DFT results

Ba$_{3}$Sn$_{2}$(105) slab (P4$_{3}$2$_{1}$2), BaSn termination above Ba$_{2}$Sn by DFT-r2SCAN → surface energy per unit area 0.6 J/m2
AgPdAuF6 (P42nm), (100) surface, ending in F over 2 F by DFT-r2SCAN → surface energy per unit area 0.4 J/m2
Y4Co4Ga (C2/m), (001) surface, ending in half a plane of Ga over Co by DFT-r2SCAN → surface energy per unit area 1.5 J/m2
monoclinic KGdW$_{2}$O$_{8}$(11-2) slab, 2 O termination above O by DFT-r2SCAN → surface energy per unit area 0.7 J/m2